Compound  Symmetry  System  Functional  Remark  Result
(NH2 + H)/AlN(10-10) (one Al-NH2 bond per top Al, one N-H bond per top N)  -  surface N atom (bonded to H and 3 Al; donating an H bond to N; 1.8 Å below the surface's top heavy atom; one of 6 alike)  r²SCAN+rVV10  -  bond distance R(N–H) 1.03 angstrom; length of the shortest nitrogen–aluminum bond 1.88 angstrom; largest bond length d(N–Al) 1.90 angstrom; H···acceptor distance of the hydrogen bond donated to N 2.24 angstrom
hydroxylated hexagonal La2O3(0001), with 10.0 OH per nm²  -  butanethiol adsorbed, 1.20 nm² cell  transition-state theory on rev-vdW-DF2//r²SCAN+rVV10  not checked against measurements; includes a rearrangement of the surface; the slab has a lower form; the surface has many forms, and lower ones may exist  Arrhenius activation energy for molecular desorption (250 °C) 0.61 eV; log10 of the rate constant for non-dissociative desorption in s⁻¹ at 150 °C 10.3; log10 of the rate constant for non-dissociative desorption in s⁻¹ at 250 °C 11.7; log10 of the rate constant for non-dissociative desorption in s⁻¹ at 350 °C 12.7
ferroelectric orthorhombic HfO2  -  H interstitial (H_i), charge 0, spin 1/2, about C1 symmetry, nucleus: O with 4 Hf at 2.11 to 2.25 Å, 2.58 Å from the atom with the most spin  HSE  this charge is never the stable one; the electron may be partly the host's own  spin-up minus spin-down p occupation in the atom's PAW sphere 0.012 electrons
cyclo[CH(CH3)CH2CH2CH2CH2] adsorbed on Al/Sc-terminated Al3Sc(111)  -  -  rev-vdW-DF2  -  longest C-C bond length in the adsorbate 1.55 angstrom
gallium phosphide GaP  -  Mo at the Ga position (MoGa), q = +1, 2 unpaired spins  r²SCAN  -  Mo off-site displacement Δr 0.00 angstrom
gallium oxide Ga2O3  C2/m  β-Ga2O3 prototype, lattice parameters b < c < a, monoclinic angle β = 104°, equal biaxial tensile strains in (001), σ⊥ = 0  r²SCAN  not checked against measurements; approximate; only a few wavevectors were tested  ideal strength (true stress, limited by elastic instability) 15.8 GPa; nominal biaxial strain at the first lattice instability 4.8 %
the reaction SiClI2* → SiClI* + I* on Si-terminated C49-TiSi2(021) (axes a < c < b)  -  -  rev-vdW-DF2  this method missed its lab check; the surface itself rearranges; an adsorbate has partly split; the barrier may be far too high, as the path may not begin at the reactant's lowest pose  reaction barrier measured from the adsorbed reactant 0.52 eV
anatase TiO2  -  N at the O position next to a H interstitial (N_O–H_i), charge 0, atom: O with 3 Ti at 1.89 to 2.01 Å, 3.0 Å from the defect  r²SCAN ΔSCF  such values missed their lab check  O 1s core-electron binding energy shift (ΔCEBE) relative to the pristine lattice 0.10 eV; initial-state contribution to the O 1s core-level shift relative to the perfect crystal 0.08 eV; screening contribution to the O 1s binding-energy shift with respect to the pristine crystal 0.02 eV
Nb2B3  Cmcm  -  LAK  not checked against measurements  ρλ along the a axis at constant λ 10.7 ×10⁻¹⁶ Ω m²; b-axis ρ₀λ figure of merit in the constant-mean-free-path approximation 14.7 ×10⁻¹⁶ Ω m²; ρλ along the c axis at constant λ 8.66 ×10⁻¹⁶ Ω m²; direction-averaged ρ₀λ product (constant mean free path approximation) 10.8 ×10⁻¹⁶ Ω m²
gas-phase reaction GeH4 + H2O → GeH3(OH) + H2  -  -  PBE0-D3(BJ)  not checked against measurements  ΔrH(298 K) 3.9 kJ/mol; reaction entropy ΔSr (298 K, 1 bar) -3 J/(mol K)
TiCl4(ads) on clean W(110)  -  adsorbed as the whole molecule, 0.88 per square nanometre  vdW-DF2  at best metastable, as a reacted form is lower in r2SCAN+rVV10  d_min(Ti_ads-W_surf) 2.79 angstrom
Si(100)-(2×1), with one H on each dimer atom  -  reaction Si-H* + Ru(EtCp)(dmpd) → Si-Ru(EtCp)* + Hdmpd (ligand exchange on a hydrogen-ended surface; dmpd = 2,4-dimethylpentadienyl), 1.18 nm² cell  HSE06-D3(BJ)//r²SCAN+rVV10  not checked against measurements  E_ads of the unreacted molecule (negative = bound) -0.74 eV; E(separated products) − E(separated reactants) 0.78 eV; energy of the separated products relative to the separated reactants, at the best site found 0.68 eV; reaction energy from separated reactants to adsorbed products, before desorption -0.82 eV; E_des (product) 1.59 eV